[HSE06 on r2SCAN+rVV10 geometries] AlN in the flat-layer P6_3/mmc-type hexagonal structure (planarity imposed), with Zn on 8.33% and Ti on 8.33% of cation sites, clamped to the wurtzite phase's (0001) plane at +2% biaxial strain, one quasi-random Al40Zn4Ti4N48 cell (remark: not checked against measurements): valence band maximum relative to that of the wurtzite film, aligned at the anions = 0.72 eV, ΔE_c (conduction-band edge minus that of the wurtzite film, anion-referenced) = 0.17 eV
[HSE06 on r2SCAN+rVV10 geometries] AlN in the flat-layer P6_3/mmc-type hexagonal structure (planarity imposed), with Mg on 8.33% and Hf on 8.33% of cation sites, clamped to the wurtzite phase's (0001) plane at -1% biaxial strain, one quasi-random Al40Mg4Hf4N48 cell (remark: not checked against measurements): valence band maximum relative to that of the wurtzite film, aligned at the anions = 1.26 eV, ΔE_c (conduction-band edge minus that of the wurtzite film, anion-referenced) = 0.37 eV